Calculations on a two-atom system of uncharged La and Re in free space (spin-polarized (unrestricted), lowest state found) with scalar-relativistic r²SCAN yield a ⟨S^2⟩ at 1.5 Å separation of 0.00, a ⟨S^2⟩ at 1.6 Å separation of 0.00, a ⟨S^2⟩ at 1.8 Å separation of 2.01, a ⟨S^2⟩ at 2 Å separation of 2.03 and a ⟨S^2⟩ at 2.2 Å separation of 2.16.